First-principles data

β-ZrF4(100), reaction Zr(CH3COO)4* → Zr vacancy + Zr(CH3COO)4(g) at a top Zr atom (originally bonded to 6 F), 1.54 nm² cell
functional: HSE06-D3(BJ)//r2SCAN+rVV10
remark: not checked against measurements; a state may be metastable
energy required for desorption of the etch product: 3.98 eV

α-AlF3(01-12) with one added AlF3 unit, reaction Al(PEt3)* + 3 F* → AlF3(PEt3)(g) at the added Al atom (originally bonded to 5 F), 1.92 nm² cell
functional: RPBE//r2SCAN+rVV10
remark: not checked against measurements; a state may be metastable
energy required for desorption of the etch product: 0.72 eV

amorphous GaF3, reaction Ga(C2H5)3* → Ga vacancy + Ga(C2H5)3(g) at a top Ga atom (originally bonded to 5 F), 1.39 nm² cell
functional: r2SCAN+rVV10
remark: not checked against measurements; a state may be metastable; one site of one small amorphous model
energy required for desorption of the etch product: 2.19 eV

fluorinated monoclinic ZrO2(-111), with 18.0 F per nm², reaction Zr(CH3)2* + 2 F* → Zr vacancy + ZrF2(CH3)2(g) at a top Zr atom (originally bonded to 6 F; already out on the surface, 6.4 Å from its lattice site), in a rebuilt form of the surface, 1.33 nm² cell
functional: RPBE//r2SCAN+rVV10
remark: not checked against measurements; includes a rearrangement of the surface; the surface has many rebuilt forms, and lower ones may exist; the surface is metastable, as it has a lower form
energy required for desorption of the etch product: -0.44 eV

CoCl2(10-14) with an extra CoCl2 formula unit, reaction Co(CH3CN)* + 2 Cl* → CoCl2(CH3CN)(g) at the added Co atom (originally bonded to 4 Cl), 1.49 nm² surface cell
functional: HSE06-D3(BJ)//r2SCAN+rVV10
remark: not checked against measurements
energy required for desorption of the etch product: 2.03 eV

fluorinated (110) face of rutile-phase SnO2 carrying 9.3 fluorine atoms per square nanometer, reaction Sn(THF)* + 4 F* → Sn vacancy + SnF4(THF)(g) at a top Sn atom (originally bonded to 5 O and 1 F), 1.29 nm² surface cell
functional: RPBE//r2SCAN+rVV10
remark: not checked against measurements; a state may be metastable; sensitive to the slab's thickness
energy required for desorption of the etch product: 0.18 eV

(101) facet of anatase TiO2, fluorinated with 10.3 F per nm², reaction Ti(HCOO)3* + F* → Ti vacancy + TiF(HCOO)3(g) at a top Ti atom (originally bonded to 4 O and 2 F), 1.16 nm² surface cell
functional: HSE06-D3(BJ)//r2SCAN+rVV10
remark: not checked against measurements
energy required for desorption of the etch product: 3.56 eV

β-ZrF4(100) with one additional formula unit of ZrF4, reaction Zr(OiPr)* + 3 F* → ZrF3(OiPr)(g) at the added Zr atom (originally bonded to 6 F), 1.54 nm² surface cell
functional: RPBE//r2SCAN+rVV10
remark: not checked against measurements
energy required for desorption of the etch product: -0.64 eV